formula  case  theory  remark  result
amorphous InGaZnO4 of low density (5.53 g/cm³)  O atom (bonded to 2 In and 2 Ga; 2.83 Å from the defect) at an O vacancy holding one H (charge -1; as H on metal; the missing O was bonded to 2 In and 1 Zn; nearest metals In at 2.0 Å, In at 2.1 Å, Zn at 2.7 Å, Zn at 3.5 Å and In at 3.6 Å)  DFT-r2SCAN  not checked against measurements; a learned potential made the glass; it may ionize in a larger cell; metals trap two of the electrons, and in HSE06 such forms are almost never as stable as charge +1; without the cell's charged background, about 0.2 eV higher per unit of positive charge; with the core hole its sign may differ  O 1s binding energy shift without final-state effects, relative to the O average in the defect-free film 0.10 eV; initial-state O 1s core-level shift (CLS) from the same atom's binding energy in the pristine structure 0.13 eV
wz-Ga0.75Sc0.25N with a cation-site Gd concentration of 12.5%  stress-free, single Ga30Sc12Gd6N48 special quasirandom structure, collective polarization reversal through the hexagonal-BN-like intermediate  HSE06 on r2SCAN+rVV10 geometries  4f levels left out  computed bandgap energy (at the transition state) 2.45 eV